Simulation summary

ZnGa$_{2}$ZrN$_{4}$ (R3m); a calculation of effective masses (r2SCAN on HSE06's structure, without spin-orbit coupling); minimum eigenvalue of the hole effective-mass tensor 0.53 m_e; hole effective mass in the heaviest direction 2.08 m_e; DOS effective mass m$_{d}$* for holes 1.54 m_e; energy separation between the highest and second-highest valence bands at the VBM k-point 0.00 eV; minimum VB1–VB2 splitting over states near the VBM 0.00 eV
PbGeO3 (R-3); r2SCAN+rVV10; minimum eigenvalue of the hole effective-mass tensor 0.78 m_e; hole effective mass in the heaviest direction 1.15 m_e; DOS effective mass m$_{d}$* for holes 0.99 m_e; energy separation between the highest and second-highest valence bands at the VBM k-point 1.04 eV; minimum VB1–VB2 splitting over states near the VBM 0.88 eV; absolute VBM offset between spin channels 0.00 eV
Pb$_{3}$(AsO$_{4}$)Br$_{3}$ (R3m); a calculation of effective masses (r2SCAN on HSE06+D3's structure, without spin-orbit coupling); minimum eigenvalue of the hole effective-mass tensor 1.55 m_e; hole effective mass in the heaviest direction 7.51 m_e; energy separation between the highest and second-highest valence bands at the VBM k-point 0.08 eV; closest approach in energy of the next band to the lowest conduction band in the vicinity of the CBM 0.00 eV; minimum VB1–VB2 splitting over states near the VBM 0.00 eV